compound & space group & system & theory & remark & formation energy from the elements [eV/atom] & experimental value \\
\hline
Hf$_{2}$Zr$_{2}$CN$_{3}$ & R3m, no. 160 & - & r2SCAN & doubtful: it includes the strain energy of another functional's geometry & -1.7 & - \\
HfSnSi2O8 & Cm & - & MACE-MPA-0 (machine-learned potential) & - & -2.7 & - \\
Si3C2Ge & Imm2 & - & PBE+D3(BJ) & doubtful: it includes the strain energy of another functional's geometry & 0.1 & - \\
Mg-Sc compound MgSc & C2/m, no. 12 & - & LDA & doubtful: it includes the strain energy of another functional's geometry & 0.0 & - \\
Ag-Cu-Sn compound AgCu$_{2}$Sn & Pmm2, no. 25 & - & WC & doubtful: it includes the strain energy of another functional's geometry & 0.1 & - \\
iridium nickel silicide (IrNiSi$_{2}$) & Pmc2$_{1}$, no. 26 & - & PBE & - & -0.6 & - \\
cerium silver copper germanide (CeAgCuGe$_{2}$) & I$\bar{4}$m2, no. 119 & - & MACE-MPA-0 (machine-learned potential) & - & -0.4 & - \\
TaNb3Cr8 & P3m1 & - & PBEsol & - & 0.0 & - \\
tetradymite-type Sb$_{2}$SeTe$_{2}$ & - & isolated sheet, layer number N = 1 & PET-OMAD-S+D3(BJ) (machine-learned potential) & - & -0.1 & - \\
CdAuP3 & C2/m & - & LAK & doubtful: it includes the strain energy of another functional's geometry & -0.1 & - \\
B19 TiPd & Pmma & - & SevenNet-l3i5 (machine-learned potential) & - & -0.6 & - \\
nickel silicide (NiSi) & Pmmn, no. 59 & - & LDA & doubtful: it includes the strain energy of another functional's geometry & -0.5 & NiSi (Pnma): formation enthalpy = -20.5 kcal/mol (298 K) \\
Nb-Al-Ga-Sn compound Nb$_{12}$Al$_{2}$GaSn & Fm$\bar{3}$, no. 202 & - & PET-MAD-S 1.6 (machine-learned potential) & - & -0.2 & - \\
lead selenide (PbSe) & Cmcm, no. 63 & - & r2SCAN+rVV10 & - & -0.7 & PbSe (Fm-3m): formation enthalpy = -102.93 kJ/mol, or -0.5334 eV/atom \\
magnesium tin zinc oxide (Mg$_{2}$SnZn$_{9}$O$_{12}$) & P31m, no. 157 & - & LDA & doubtful: it includes the strain energy of another functional's geometry & -1.7 & - \\
PdTe2 & P-3m1 & - & LDA & doubtful: it includes the strain energy of another functional's geometry & -0.3 & formation enthalpy = -75.75 kJ/mol (298.15 K, solution calorimetry) \\